Formula  Case  Functional  Remark  Hirshfeld-partitioned spin magnetization on Ga [μ_B]  Total magnetic moment [μ_B]
one Ga atom on free-standing monolayer 1H-MoTe2 with one Mo vacancy  at its deepest site  r²SCAN+rVV10  the spin state depends on the k-mesh  0.00  1